DFT results

Calculations on the reaction Ru(acac)3* → Ru(acac)2* + acac* on Ru(10-15) (acac: acetylacetonate) with optB88-vdW//rev-vdW-DF2 (remark: the same calculation in rev-vdW-DF2 missed its lab check; the barrier may be too low, as DFT didn't follow the whole path; the barrier may be far too high, as the path may not begin at the reactant's lowest pose) yield an energy barrier for the surface reaction from the adsorbed initial state of 0.75 eV and a transition-state energy relative to the gas-phase reactant of -4.88 eV.
With optB88-vdW//rev-vdW-DF2, we obtain for the reaction (CH3)3CN* → CH3C(CH2)(CH3)N* + H* on Mo(110) (remark: the same calculation in rev-vdW-DF2 missed its lab check) an energy barrier for the surface reaction from the adsorbed initial state of 0.95 eV.